Simulation summary

YPb2 (space group Cmcm, no. 63), +1.5% biaxial strain in the (100) plane
functional: vdW-DF3-opt2
strain energy: 3.360 meV per atom
mean in-plane normal stress in the tension-positive convention: 1.268 GPa

RbCdP (space group P-6m2, no. 187)
functional: DFT-r2SCAN
softest optical mode frequency at q = 0 (negative if unstable): 70.64 cm⁻¹

HgMg3O4 (space group P-4m2)
functional: MACE-MPA-0 (machine-learned potential)
V/N: 14 A^3/atom

KSeO2F (space group P2_1/m, no. 11), -0.8% uniaxial strain along [100]
functional: DFT-HSE06
calculated electronic band gap: 5.2 eV

Ga2Al5As2Sb5 (space group R3m, no. 160)
functional: PET-OMat-S (machine-learned potential)
elastic modulus C44: 26.78 GPa
νH: 0.253
HV (empirical estimate): 4.591 GPa
aggregate compressional wave velocity VP: 4.600 km/s
polycrystalline shear wave velocity: 2.646 km/s
Debye characteristic temperature from elastic data: 287.4 K

vacancy-ordered double perovskite Cs2HfBr6 (space group Fm-3m, no. 225), started as I4/m
functional: DFT-PBEsol
remark: without LO-TO splitting
top zone-centre optical mode: 198 cm⁻¹

TiNiGe (space group P4/nmm, no. 129)
functional: DFT-PBEsol
remark: without LO-TO splitting
top zone-centre optical mode: 311 cm⁻¹

Nb3Ru4Ag (space group I4/mmm, no. 139)
functional: DFT-PBEsol
electronic density of states near the Fermi level (within about 0.2 eV): 0.379 states/eV per atom
G_Hill: 94.69 GPa
Young's modulus E in the Hill approximation: 251.7 GPa
elastic modulus C11: 392.5 GPa
elastic modulus C12: 159.6 GPa
elastic modulus C13: 192.3 GPa

Ti4WCo3 (space group P4/mmm, no. 123)
functional: r²SCAN+rVV10
electronic density of states near the Fermi level (within about 0.2 eV): 0.888 states/eV per atom

YTiNO2 (space group I2_12_12_1, no. 24)
functional: r²SCAN+D3(BJ)
electron effective mass: 0.80 m_e

L12 AlCu3 (space group Pm-3m, no. 221)
functional: DFT-PBEsol
electronic density of states near the Fermi level (within about 0.2 eV): 0.298 states/eV per atom
mean Fermi speed: 10.78 10⁵ m/s

RbLiZnS2 (space group C2/c, no. 15)
functional: DFT-r2SCAN
Rb–neighbour distance averaged over the 24 closest atoms: 3.880 angstrom

SrO3 (space group Aea2, no. 41)
functional: SevenNet-0+D3(BJ) (machine-learned potential)
E_f: -1.5 eV/atom

LiYPdPb (space group F-43m, no. 216), on the lattice of LiYPdSn
functional: DFT-PBEsol
calculated smallest direct gap: 0.939 eV

ScZnAlO4 (space group R3m, no. 160), -2.4% uniaxial strain along [0001]
functional: PBE0
calculated electronic band gap: 5.9 eV

Bi3AsSe6 (space group R3m, no. 160), +1% biaxial strain in the (0001) plane
functional: optB86b-vdW
remark: doubtful: the gap is so narrow that the bands may be crossed or inverted
calculated smallest direct gap: 0.142 eV

WRu2Ag (space group Cmcm, no. 63), on the lattice of WRu2Ir
functional: DFT-r2SCAN
electron-phonon resistivity at 300 K: 56 μΩ-cm

InAl3SbAs3 (space group Pm), on the lattice of InGa3SbAs3
functional: DFT-PBEsol
remark: without LO-TO splitting
top zone-centre optical mode: 352 cm⁻¹

Hf2Sn (space group I4/mcm, no. 140), on the lattice of Hf2Ge
functional: DFT-r2SCAN
ρλ along the c-axis: 14.28 10⁻¹⁶ Ω m²

Sn3ZnO4 (space group Amm2), -2% biaxial strain in the (001) plane
functional: MACE-MPA-0+D3(BJ) (machine-learned potential)
remark: without LO-TO splitting
top zone-centre optical mode: 527 cm⁻¹

Na3TeF (space group Pm-3m, no. 221), +3.6% uniaxial strain along [111]
functional: r²SCAN+D4
softest optical mode frequency at q = 0 (negative if unstable): 95.99 cm⁻¹
average electronic part of the relative permittivity: 3.713
long-wavelength refractive index n∞ averaged over polarisation directions: 1.927
ne − no: 0.027

Ti4VIr3 (space group I4/mmm, no. 139)
functional: PET-OMat-S (machine-learned potential)
elastic modulus C44: 80.11 GPa
νH: 0.322
aggregate compressional wave velocity VP: 5.193 km/s
polycrystalline shear wave velocity: 2.663 km/s
Debye characteristic temperature from elastic data: 361.0 K

BaSbO3 (space group R3), on the lattice of BaBiO3
functional: DFT-r2SCAN
softest optical mode frequency at q = 0 (negative if unstable): -117.0 cm⁻¹

Zr2AuAg (space group Cmmm, no. 65), on the lattice of Zr2AuZn
functional: PET-OMat-S (machine-learned potential)
softest optical mode frequency at q = 0 (negative if unstable): 65.72 cm⁻¹

VW3CN3 (space group Pmm2, no. 25)
functional: DFT-r2SCAN
E_f: -0.5 eV/atom

Ag2WS4 (space group I-42m, no. 121)
functional: rVV10
softest optical mode frequency at q = 0 (negative if unstable): 41.77 cm⁻¹

TiCo2P2 (space group P-3m1, no. 164)
functional: DFT-PBEsol
K0: 192 GPa

YHf2TaO8 (space group I-4m2, no. 119)
functional: DFT (LDA)
remark: doubtful
directional harmonic mean hole mass ⟨1/mh*⟩⁻¹: 1.604 m_e

HfZr2Ru3 (space group P4/mmm, no. 123)
functional: DFT-PBEsol
electron-phonon resistivity at 300 K: 6 μΩ-cm

ordered ZnS0.6Te0.4 (space group C2, no. 5), -1.5% uniaxial strain along [010]
functional: DFT (LDA)
strain energy: 0.862 meV per atom
tension-positive uniaxial stress: -0.809 GPa

Sr2Ca2SbBiO (space group I4mm, no. 107)
functional: r²SCAN+D4+SOC
calculated electronic band gap: 0.7 eV

Al2InGaN4 (space group Amm2, no. 38)
functional: PET-MAD-S 1.6+D3(BJ) (machine-learned potential)
softest optical mode frequency at q = 0 (negative if unstable): 115.4 cm⁻¹